{"formula": "H at an interstitial site in amorphous In-Ti oxide (In:Ti = 5:1 at. ratio)", "xc": "r2SCAN", "remark": "a learned potential made the glass; not checked against measurements; leaves out levels buried in the valence band; some of its traps are shallow in r2SCAN, and may ionise in a larger cell", "SD of the filled KS defect eigenvalue over sites, q = -1, OH plus trapped electron pair [eV]": 0.30}
{"formula": "two-step thermal ALD of Ni on Ni(111), with a NiCl2 dose followed by a 1,3-cyclohexadiene dose", "case": "doses: 10 Pa for 2 s then 100 Pa for 10 s, with 5 s purges, chd: 1,3-cyclohexadiene", "xc": "a mean-field microkinetic model on r2SCAN+rVV10//rev-vdW-DF2 (worse than guessing on published processes)", "remark": "this model missed its lab check; growth may be false or begin too cold, as the functionals may put it too far downhill; self-limited growth, with solid C favoured", "net Ni loading per cycle at T = 400 °C [atoms/nm²]": 0.64}
{"formula": "cubic Y2O3", "sg": "Ia-3", "case": "Ca-on-Y substitution (CaY), 6-coordinate Y site, mean Y–O bond length 2.28 Å, spin-only moments 1 μB (charge 0) and 0 μB (charge -1)", "xc": "r2SCAN", "remark": "the same atoms are lower as another defect; depends on the cell's size", "generalized coordinate change ΔQ, charge states 0/-1 [amu^½ Å]": 0.31, "maximum atomic displacement between charge states 0 and -1 [Å]": 0.01}
{"formula": "monoclinic Ga2O3", "case": "C-on-O substitution paired with a Si-on-Ga substitution (CO–SiGa), charge -1, at a 4-fold site of O and a 4-fold site of Ga, Cs symmetry", "xc": "RPBE at r2SCAN's lattice", "⟨d(Si–O)⟩ over 3 O neighbors of the defect Si [Å]": 1.694, "C-Si bond distance at the defect site [Å]": 1.760}
{"formula": "PdSi", "sg": "Pnma", "case": "free-standing [100] NW (diameter 0.64 nm), 12 atoms per unit cell, composition Pd6Si6, T = 300 K, transport along the wire axis", "xc": "r2SCAN", "remark": "not checked against measurements; gapped, so only thermal carriers conduct and the value is very unsure", "G_ball [G₀]": 1.01, "ballistic conductance per unit area [×10¹⁵ S/m²]": 0.246, "ballistic conductance per unit area relative to bulk": 0.406, "CRTA conductivity divided by the bulk value at identical τ": 0.110}
{"formula": "N on CoSi2(111), Si-terminated and precovered with 9.9 N adatoms/nm²", "case": "surface cell area 1.12 nm²", "xc": "rev-vdW-DF2", "remark": "the surface itself rearranges; the layer rearranges into a higher form than its reference, and a lower one may exist; may include a further rebuilding of the surface", "shortest N-Si distance (adsorbate N, surface Si) [Å]": 1.70, "shortest N-Co distance (adsorbate N, surface Co) [Å]": 2.10}
{"formula": "O-site Cl dopant in a-InGaZnO4 (3 K/ps quench)", "case": "O site, first coordination shell in the undefected structure: 3 Ga at 1.89, 1.89, 1.92 Å", "xc": "DD-PBE0", "remark": "a learned potential made the glass; not checked against measurements; one site in one model; includes a lasting rearrangement of the glass", "Fermi level, counted upwards from the conduction band minimum, at which the ion takes two electrons and parts into a neutral O vacancy and a distant ion (charge +1) [eV]": 0.48}
{"formula": "ZB GaAs", "case": "Pd-on-Ga substitution (PdGa), defect charge 0, electron spin 3/2, local symmetry close to Td", "xc": "r2SCAN on HSE06 geometries", "remark": "the ground state is unsure", "integrated spin density summed over all As sites [electrons]": 1.74, "integrated spin density summed over all Ga sites [electrons]": 0.41, "integrated spin density summed over all Pd sites [electrons]": 0.85}